Ir4WTa3 (Pmmm, no. 47), Au_Ir (next to 4 Ir, 6 Ta and 2 W), 1 of 16 replaced by DFT (r2SCAN) -> unit-cell edge length a 3.907 Å, unit-cell edge length b 3.989 Å, c 8.039 Å, mean dopant–neighbour distance over the 12 closest atoms 2.837 Å, relative change in mean atomic volume 0.390 %
Pt2MnSe6, P_Se (next to 1 Mn and 2 Pt) in a sheet, 1 of 18 replaced by HISS (remark: doubtful) -> ionization potential 6.04 eV
AlAu8 (I4/mmm, no. 139) by PBEsol+D3(BJ) -> near-Fermi-level density of states (DOS, window half-width ≈ 0.4 eV) 0.295 states/eV per atom
fluorite-type PtAl2 (Fm-3m), W substituting for Pt, 1 in 8 by TM -> ΔE_sub 4.83 eV
Ga5ZnSc (P4/mmm, no. 123), neutral Ga_i, relative to the pure elements, supercell of 28 atoms by DFT (r2SCAN) -> formation enthalpy 0.98 eV
Al2InSb3 (Imm2, no. 44), (010) surface plane, 6.7 Å slab by DFT (PBEsol) -> surface energy per unit area 0.63 J m⁻²
In4B4P2SbAs5 (I-42m, no. 121) by MS-PBEl (remark: doubtful: it includes the strain energy of another functional's geometry) -> E_form 0.14 eV per atom
post-perovskite MgSiO3, Nb_Mg, 1 of 12 replaced by r2SCAN+rVV10 -> net spin magnetic moment per cell 1 Bohr magnetons, largest on-site spin moment 0.512 Bohr magnetons